First-principles data

Formula & Space group & Case & Method & Surface energy [J/m2] \\
\hline
ZrMnFe & Amm2 & (013)-oriented surface & r2SCAN & 2.21 \\